First-principles data

Within LAK on r2SCAN geometries, Ge-substituted AlN (P63mc, Al-site dopant fraction 1.39%, dopant density 6.7×10²⁰ cm⁻³) (regularly spaced neutral dopants, constrained to the pristine r2SCAN cell, no SO coupling) (remark: not checked against measurements) is found to have a calculated ε̄_s(maj) − EV of the in-gap Ge s level, majority spin of 4.01 eV, a calculated E − EV at the bottom of the majority-spin Ge s gap level of 3.93 eV, a calculated top of the majority-spin Ge s impurity band in the band gap, measured from the valence band maximum of 4.04 eV, a fractional occupation of the majority-spin Ge s level within the gap of 100 % and a majority-spin Ge s gap-level weight on Ge of 35 %.